DFT results

| Compound | Case | Functional | Remark | NQCC C_Q for ¹⁷O [MHz] |
|---|---|---|---|---|
| a-InGaZnO₄ (cooling rate 270 K/ps) | O atom (bonded to 1 In and 2 Ga; 3.17 Å from the defect) at an O vacancy holding one H (charge -1; as H on metal; the missing O was bonded to 2 In and 1 Ga; nearest metals In at 1.8 Å, Ga at 2.1 Å, In at 2.4 Å, In at 3.5 Å and Ga at 3.5 Å) | LAK on r2SCAN geometries | such values missed their lab check; a learned potential made the glass; it may ionize in a larger cell; metals trap two of the electrons, and in HSE06 such forms are almost never as stable as charge +1 | 4.81 |